{"formula": "orthorhombic Hf0.5Zr0.5O2(100) on amorphous SiO2", "case": "Zr atom (bonded to 1 H at 2.02 Å and 6 O at 2.15 to 2.33 Å; bonded to the added H; 1.5 Å into the orthorhombic Hf0.5Zr0.5O2 from the interface) at an O vacancy with added H (charge 0; spin moment 1 μB; 0.7 Å into the orthorhombic Hf0.5Zr0.5O2 from the interface) in a stack", "xc": "HSE06 ΔSCF", "remark": "atoms' shifts narrowly missed their lab check; one small model of the interface; the alloy is an ordered stand-in; the mean of any spin-split line", "chemical shift of the Zr 3d line relative to its mean in defect-free orthorhombic Hf₀.₅Zr₀.₅O₂ [eV]": -1.98}
{"formula": "zircon-type ZrSiO₄", "case": "oxygen vacancy complexed with an oxygen vacancy, charge -2, atom: Zr with 5 O at 2.14 to 2.52 Å and 1 Si at 2.69 Å, 1.7 Å from the defect", "xc": "PBEsol ΔSCF on r²SCAN geometries", "remark": "such values missed their lab check, which had only other elements; less sure, as charge may have moved towards the hole", "Zr 3d core-level shift relative to the perfect crystal [eV]": -2.95}
{"formula": "amorphous ZrO₂ film on amorphous Al₂O₃", "case": "Zr atom (bonded to 6 O at 2.04 to 2.35 Å; 2.3 Å from the defect's centre; 4.2 Å into the amorphous ZrO2 from the interface) at an O vacancy (charge 0; 5.6 Å into the amorphous ZrO2 from the interface) in a stack", "xc": "HSE06 ΔSCF", "remark": "atoms' shifts narrowly missed their lab check; one small model of the interface", "Zr 3d core-level shift relative to the same atom in the defect-free structure [eV]": -1.73}